Calculations on cadmium gold phosphide (CdAuP) (P6₃/mmc) with r2SCAN yield a density ρ of 9.486 g/cm3, a mean nearest-neighbour distance of 2.648 Å, a unit-cell parameter a of 4.183 Å, a lattice constant c of 7.865 Å and a mean distance between the cadmium site and the 12 closest atoms of 3.114 Å.

With HSE06, we obtain for Cu₂ZnSnS₂Se₂ (P1) a calculated min. direct gap of 1.064 eV.

Calculations on 3R-YCuO₂ with r2SCAN yield a bulk modulus B0 of 128 GPa.

Calculations on the Zr-Ti-V-Bi compound Zr₄Ti₂VBi (Amm2) with MACE-MPA-0 (machine-learned potential) yield a bulk modulus B0 of 88 GPa.

With r2SCAN, we obtain for Ga₆NP₅ (P3m1) ((0001) plane strained biaxially by +1%, remaining dimensions unchanged) a mean nearest-neighbour distance of 2.270 Å, a minimum first-shell coordination distance d_min of Ga of 1.961 Å and a distance from gallium to the furthest atom in its first coordination sphere of 2.362 Å.

Calculations on Mg₃Zn₃Se₄Te₂ (P3m1) with PBEsol (remark: without LO-TO splitting) yield a top zone-centre optical mode of 330 1/cm.

Calculations on the Dy-Ag-Cu compound DyAgCu₄ (F4̄3m) with PBEsol (remark: doubtful: the run may have ended in a false, metastable or unconverged electronic or spin state) yield an average DOS within approximately ±0.2 eV of the Fermi level of 1.953 states/eV per atom, a spin polarization near the Fermi level of -71.06 % and a max. atomic spin moment ms of 4.772 Bohr magnetons.

Calculations on the Pr-Ag-Al compound PrAgAl₃ (I4mm) with HSE06 yield a volume of 20.6 Å^3/atom.

Calculations on fcc argon (Fm3̄m) with HSE06+BSE yield a binding energy E_bind of the lowest momentum-direct exciton of 2.462 eV, a lowest optically allowed excitonic transition energy of 7.737 eV and an index of refraction n at a wavelength of 589 nm accounting for electron-hole attraction of 1.397. Experimentally, Ar (Fm-3m) has an exciton binding energy of 2.1 eV (solid, single crystal, n=1 Frenkel exciton) and a refractive index of 1.29 (solid, 20 K).

With PET-OMat-S (machine-learned potential), we obtain for rhombohedral B₁₃C₂ a formation energy per atom of -0.10 eV per atom.

Calculations on NbCo2Fe (P4/mmm) with PBEsol (remark: not the ground state) yield a MAE density (easy axis if positive) of -0.025 MJ/m³, a μ_orb of the most magnetic element of 0.052 Bohr magnetons, a Poisson's ratio (Voigt–Reuss–Hill average) of 0.341, a longitudinal acoustic velocity (polycrystalline average) of 5.919 km/s, a transverse sound velocity vt of the polycrystalline aggregate of 2.908 km/s and a Debye temperature from elastic wave velocities of 421.1 K.

Calculations on wurtzite-stannite Cu2ZnGeS4 (Pmn21) (+0.8% uniaxial strain along [010]) with MACE-MPA-0+D3(BJ) (machine-learned potential) yield a volume of 18.4 Å^3/atom.